When CaBr2 (calcium dibromide) in Pnnm, orthorhombic (at the lattice parameters of CaCl2) is calculated with PBEsol, the average nearest-neighbour interatomic distance is 2.760 Å and the average nearest-neighbor distance at the 3-coordinate Br site is 2.768 Å.
When NbReS2Se2 in P-6m2, hexagonal (ε_biax = +3% in the (0001) plane, all other strains zero) is calculated with r2SCAN+D3(BJ), the average nearest-neighbour interatomic distance is 2.514 Å, the d_min(S–first shell) is 2.434 Å and the d_max from S to its first coordination shell is 2.434 Å.
We ran PBEsol on Fe2CoPtNi4 in Pmmm (+2.25% shear strain between [100] and [010]) and found that its average nearest-neighbour interatomic distance is 2.458 Å, its d_min(Pt–first shell) is 2.501 Å and its d_max from Pt to its first coordination shell is 2.583 Å.
We ran PBE on Tl3ClBr2 in P-6m2, hexagonal (ε_biax = +2.4% in the (0001) plane, all other strains zero) and found that its average nearest-neighbour interatomic distance is 3.380 Å, its d_min(Cl–first shell) is 3.333 Å and its d_max from Cl to its first coordination shell is 3.333 Å.
When SiPd in F-43m, cubic is calculated with PBEsol (remark: doubtful), the average nearest-neighbour interatomic distance is 2.331 Å, the a-axis length is 5.383 Å and the average nearest-neighbor distance at the 4-coordinate Pd site is 2.331 Å.
When a 2D slab of Mo2ZrSe6 (at the lattice parameters of Hf2ZrSe6) is calculated with PBEsol, the average nearest-neighbour interatomic distance is 2.599 Å, the separation of the outermost nuclei along the surface normal is 3.449 Å and the average nearest-neighbor distance at the 6-coordinate Mo site is 2.621 Å.
We ran PBEsol on Ba2HfZrO6 in Fm-3m, cubic (ε_biax = +1% in the (001) plane, all other strains zero) and found that its average nearest-neighbour interatomic distance is 2.264 Å, its d_min(Zr–first shell) is 2.096 Å and its d_max from Zr to its first coordination shell is 2.118 Å.
When As4Ga3AlN8 in P3m1, trigonal (at the lattice parameters of In4Ga3AlN8) is calculated with PBEsol, the average nearest-neighbour interatomic distance is 1.983 Å and the average nearest-neighbor distance at the 4-coordinate As site is 2.138 Å.